{"compound": "Ge(100)-(2×1) surface with one OH and one H per dimer (all OH on the same side of the dimer row)", "system": "etch step (*Ge)2(*GeH)Ge(OH) + HBr(g) → (*Ge)2(*GeH)GeBr + H2O(g) (HBr replacing OH), at the Ge that starts bonded to O at 1.80, Ge at 2.44, Ge at 2.45 and Ge at 2.52 Å, whose 1.80 Å bond breaks, 1.28 nm² cell", "method": "r²SCAN+rVV10", "remark": "the saddle covers only a later part of the step", "Ge-Br distance at the transition state (a bond that the reaction forms) [Å]": 2.61, "O-H distance at the transition state (a bond that the reaction forms) [Å]": 0.97, "bromine–hydrogen separation in the transition state for the bond that breaks [Å]": 2.44, "germanium–oxygen separation in the transition state for the bond that breaks [Å]": 2.32}
{"compound": "reaction of the HF2⁻ anion with Si(OH)3–OSi(OSiH3)3 (model compound for SiO2) that cleaves the Si–O linkage in water", "system": "3 further explicit waters, etchant at 1 mol/L, associative path", "method": "ωB97M-V/SMD//B3LYP-D4", "remark": "this method missed its lab check", "ΔE‡_elec(gas) contribution to ΔG‡ (25 °C) [kJ/mol]": -138.5, "implicit-solvent correction to the activation free energy at 25 °C [kJ/mol]": 96.6, "ΔZPE‡ at 25 °C [kJ/mol]": 21.0, "thermal enthalpy contribution to ΔG‡ at 25 °C [kJ/mol]": -8.4, "entropic component of the activation free energy (−TΔS, 25 °C) [kJ/mol]": 77.1}